cubic intermetallic BaCa₂Mg (space group Fm-3m, #225); SCAN (remark: doubtful); Fermi-surface average of v_F: 3.586 10⁵ m/s
rhombohedral intermetallic V₃Mo₂ (space group R-3m, #166); mBEEF; density of states within about 0.2 eV of the Fermi energy: 0.792 states/eV per atom
tetragonal Ba₂CaSbBr₂Cl (space group P4/mmm, #123); PET-OMAD-S (machine-learned potential); lowest zone-center optical phonon frequency (negative if imaginary): -60.13 cm⁻¹
monoclinic strontium iron copper oxide Sr₃FeCu₂O₆ (space group C2/m, #12), in the unit cell of Ca₃FeCu₂O₆; PBEsol; mean nearest-neighbour distance: 2.019 Å; mean distance d_avg of the 8 nearest atoms from the Sr site: 2.481 Å
tetragonal zinc mercury sulfide ZnHg₃S₄ (space group I-42m, #121); WC (remark: doubtful: it includes the strain energy of another functional's geometry); formation energy: -0.4 eV per atom
tetragonal Ga₄PAs₂Sb (space group I-4, #82); r2SCAN; V/N: 23 A^3/atom
rhombohedral lithium aluminum sulfide LiAlS₂ (space group R-3m, #166); vdW-DF2; lowest zone-center optical phonon frequency (negative if imaginary): -123.4 cm⁻¹
cubic rubidium calcium magnesium fluoride Rb₂CaMgF₆ (space group Fm-3m, #225); PBE0-1/3; calculated band gap: 10.9 eV
orthorhombic Pb₂HfOS₃ (space group Immm, #71); MS1; V/N: 22 A^3/atom
CaMgBiI (space group R-3m); PET-OMat-S+D3(BJ) (machine-learned potential); Voigt–Reuss–Hill shear modulus: 12.75 GPa; polycrystalline Young's modulus (Hill): 32.21 GPa; elastic stiffness constant C11: 52.65 GPa; elastic stiffness constant C12: 20.59 GPa; elastic stiffness constant C13: 12.13 GPa; elastic stiffness constant C33: 25.67 GPa
monoclinic PNO₂F₆ (space group C2/m, #12); SevenNet-l3i5+D3(BJ) (machine-learned potential) (remark: doubtful: it relaxed to a cell whose proportions differ from the given one's by over 8%); K_0: 20 GPa
tetragonal Ba₄PBiO (space group I4mm, #107); SevenNet-l3i5 (machine-learned potential); lowest zone-center optical phonon frequency (negative if imaginary): -29.07 cm⁻¹
orthorhombic calcium tin lead telluride CaSnPbTe₃ (space group Imm2, #44); PBEsol (remark: doubtful: it relaxed to a cell whose proportions differ from the given one's by over 8%); maximum phonon frequency at Γ (simulation cell): 171.7 cm⁻¹; ΔE_mix vs. Immm CaPb₂Te₃ and Immm CaSn₂Te₃: 1.502 meV per atom
orthorhombic intermetallic La₂PtSn₃ (space group Imm2, #44); BLYP; density of states within about 0.2 eV of the Fermi energy: 0.519 states/eV per atom
tetragonal lanthanum yttrium lithium sulfide LaY₄LiS₈ (space group I-4, #82); HSE06; calculated band gap: 2.8 eV
6H-ZnS, at 3 gigapascals; r2SCAN; static k value: 8 [lab value: ZnS (phase not stated) at ambient pressure: static permittivity = 8.3 (bulk value)]
tetragonal silver iron antimonide AgFeSb (space group P4/nmm, #129); LDA; total magnetic moment per atom: 0.8 μB/atom
B11 TiCu, +3% biaxial strain parallel to (110), zero out-of-plane strain; HSE06; lowest zone-center optical phonon frequency (negative if imaginary): 154.5 cm⁻¹
tetragonal manganese aluminum gallium germanide Mn₄Al₃GaGe₄ (space group I4mm, #107); r2SCAN; V/N: 15 A^3/atom
scheelite-type ZrGeO₄, under biaxial strain of +1.6% in the (100) plane; r2SCAN; strain energy: 6.097 meV per atom; average in-plane stress (tensile positive): 5.667 GPa
trigonal InBNP (space group P3m1, #156), at 2.5 gigapascals; PBEsol; V/N: 13 A^3/atom
SnZnS2 (space group P-3m1); PBEsol; lowest zone-center optical phonon frequency (negative if imaginary): -52.96 cm⁻¹
CuPO2 (space group I-42d); PBEsol; density of states within about 0.2 eV of the Fermi energy: 0.375 states/eV per atom
YCuNiB2C (space group I-4m2); PBEsol; elastic stiffness constant C33: 300.6 GPa; elastic stiffness constant C44: 60.09 GPa; Drude plasma energy ħω_p averaged over directions: 4.774 eV; free-carrier plasma energy in the ab plane: 4.995 eV; unscreened plasma frequency along c: 4.299 eV; product of resistivity and electron mean free path, averaged over directions: 10.45 10⁻¹⁶ Ω m²